At the rev-vdW-DF2 level, the band of the bend of OH bonded to Si (mixed with the Si-O stretch of OH bonded to Si; 3 modes per cell) at the reacting site after the step O-HfCl3* + O → O-HfOCl2* + Cl (earlier: HfCl4 binds at O-H and loses Cl as HCl) on α-cristobalite SiO2(101) with 4.9 single silanols per nm² (1.6 nm² cell) (remark: such values missed their lab check in r2SCAN+rVV10; the product may have lower forms) shows a harmonic freq. (intensity-weighted avg.) of 895 cm^-1.

At the ωB97M-V//ωB97X-D3(BJ) level, the gas-phase formation of MoO₂BrCl and BBr₂Cl from MoO₂Cl₂ and BBr₃ via ligand exchange (remark: not checked against measurements) shows a molar reaction enthalpy ΔrH at T = 298 K of -15.8 kJ mol⁻¹, a Gibbs free energy of reaction at 100 °C and 1 bar of -21.1 kJ mol⁻¹, a Gibbs free energy of reaction at 200 °C and 1 bar of -22.5 kJ mol⁻¹, a Gibbs free energy of reaction at 300 °C and 1 bar of -23.9 kJ mol⁻¹ and a Gibbs free energy of reaction at 400 °C and 1 bar of -25.3 kJ mol⁻¹.

According to r²SCAN+rVV10, the band of the bend of SiH bonded to three Si (10 modes per cell) at the reacting site before the step Si-H* + Ir(acac)3 → Si-Ir(acac)2* + Hacac on Si(100)-(2×1)-H phase with all dimers doubly occupied as H–Si–Si–H (1.2 nm² cell) has a harmonic freq. (intensity-weighted avg.) of 622 cm^-1 and a harmonic band position after H → D exchange of 460 cm^-1.

According to PBEsol on HSE06 geometries, zirconium substituting for gallium (Zr_Ga) in zinc-blende AsGa (charge 0, spin 1/2, about D2 symmetry) has a N↑ − N↓ summed over all As atoms of 0.20 electrons, a N↑ − N↓ summed over all Ga atoms of 0.18 electrons and a N↑ − N↓ summed over all Zr atoms of 0.62 electrons.

At the ωB97M-V//ωB97X-D3(BJ) level, the gas-phase dissociation W(CO)5(NMe3)⁺ → W(CO)4(NMe3)⁺ (rearranged) + CO (remark: not checked against measurements; far from the other functionals) shows a fragmentation energy at 0 K of 1.40 eV.

At the r²SCAN level, the tungsten-tin pair (W_Hf–Sn_Hf) in monoclinic HfO₂ (P2₁/c) (charge +2, atom: Sn with 6 O at 2.01 to 2.16 Å, part of the defect) shows a Sn Bader charge q (ground state) of 2.56 e.

At the r²SCAN ΔSCF on r²SCAN+rVV10 geometries level, a surface Al atom (bonded to 6 Al, and to F of the adsorbate; 0.3 Å above the adsorbate-free surface's top heavy atom; one of 2 alike) beside the adsorbed product of the step WF6 → WF5* + F* on clean (111) surface of aluminum (coverage 0.91 per nm²) (remark: its lab check passed, but had no case like this; the product may have lower forms) shows a BE(Al 2p3/2) relative to the Fermi edge with single-line experimental calibration of 73.30 eV, an EB(Al 2p3/2) − EB(substrate Al 2p3/2) of 0.65 eV, an initial-state contribution to the substrate-referenced aluminum 2p3/2 binding-energy shift of 0.54 eV and a final-state (screening) contribution to the Al 2p3/2 binding energy shift from the substrate line of 0.11 eV.

According to ωB97M-V//ωB97X-D3(BJ), the gas-phase dissociative electron attachment e⁻ + TeMePh → TePh + CH3⁻ (remark: not checked against measurements) has a 0 K thermochemical threshold energy of 2.07 eV.

According to r²SCAN, Ru (Fm-3m) (in uniaxial strain normal to (111), lateral lattice held) (remark: run without spin, though a magnetic state lies lower at the highest stress; past the first instability in r2SCAN) has a strain energy at 24% tensile strain of 834.9 meV/atom.

According to HSE, interstitial ruthenium (Ruᵢ) in alpha-Al₂O₃ (R-3c) (charge +3, spin 1/2, about C1 symmetry, nucleus: Al with 6 O at 1.85 to 1.92 Å and 1 Ru at 2.26 Å, part of the defect, 2.26 Å from the atom with the most spin) has a ²⁷Al CQ of -4.51 MHz, an EFG asymmetry parameter η of 0.02, an atomic spin population (Voronoi partitioning) of -0.002 electrons, an integrated s spin density inside the atomic PAW sphere of -0.001 electrons, a p-projected spin magnetization within the atom's PAW sphere of -0.001 electrons and a d-projected spin magnetization within the atom's PAW sphere of -0.001 electrons.

At the r²SCAN level, an unsupported (100) film with a thickness of 1.28 nm, made of NiSi (Pnma) (20 atomic layers, both faces Si-terminated and cut 0.87 Å above the next Ni layer, with 5.4 F atoms/nm² adsorbed in an ordered layer on the top face, 300 K, current along [001]) (remark: not checked against measurements) shows a ballistic conductance divided by width (Gb/W) of 5.31 G₀/nm, a ballistic conductance normalised to cross-sectional area of 0.322 ×10¹⁵ S/m², a ballistic conductance per area normalized to the bulk value of 0.640, a conductivity relative to bulk at the same constant relaxation time of 0.269 and a ballistic conductance ratio G/G_clean (same crystallographic direction) of 0.843.

According to GGA-PBEsol, non-polar orthorhombic (Pbcn) HfO2 with Gd on 6.25% of the cation sites and compensating vacancies on 1.56% of the O sites (clamped to the polar phase's (111) plane at +3% biaxial strain, in its own lowest orientation, one quasi-random Hf30Gd2O63 cell) (remark: not checked against measurements) has an energy above the polar Pca2_1 film of 41.6 meV per formula unit.

At the HSE level, an O vacancy decorated with 2 F atoms in the interfacial region of Al₂O₃ on In₀.₅Ga₀.₅As(110) (0.3 Å into the amorphous Al2O3 from interface 1, the upper (110) face of In0.5Ga0.5As against Al2O3) (remark: one site in one model) shows a M_tot (spin) for charge state 0 of 0.00 μ_B.

According to HSE06 on r²SCAN geometries, an In atom (bonded to 6 O; 3.89 Å from the defect) at an O vacancy with one H 2.0 Å away (charge -1; as H on metal; the missing O was bonded to 1 In and 3 Zn; the metals nearest to the vacant site are In at 1.6 Å, Zn at 1.9 Å, Zn at 2.1 Å, Zn at 2.6 Å and Zn at 3.3 Å) in amorphous In-Zn-O with In:Zn = 1:1 (remark: such values missed their lab check, which had only other elements; a learned potential made the glass; it may ionize in a larger cell; metals trap two of the electrons, and in HSE06 such forms are almost never as stable as charge +1) has a ¹¹⁵In quadrupole coupling C_Q (eQV_zz/h) of 94 MHz.

At the harmonic transition-state theory on optB88-vdW//rev-vdW-DF2 level, the reaction Ni(CH2CHCH2)(Cp)* → Ni(cyclo[CCHCHCHCH])(CH2CHCH2)* + H* on Ni-terminated δ-Ni2Si(100) (axes b < a < c) precovered with 1.9 CH2CHCH2 per nm² (1.05 nm² cell) (remark: the same calculation in rev-vdW-DF2 missed its lab check on clean surfaces' barriers; the barrier may be too high, as the path starts above the reactants' lowest state; may be too fast, as any rise to the separated fragments isn't counted) shows a log₁₀ of the reaction probability per gas-surface collision at 300 °C, without blocking by the layer of 0.0.

At the RPBE on rescaled rev-vdW-DF2 geometries level, Cu substituting for one Ti atom at a depth of 1.1 Å in Si/Ti-terminated Ti₅Si₃(0001) (remark: the same calculation in rev-vdW-DF2 missed its lab check on pure metals) shows a substitution energy E_sub (Cu on the Ti site, elemental solid reference states) of 1.75 eV and a ΔE_seg (this site minus the equivalent site at 3.8 Å depth) of 0.34 eV.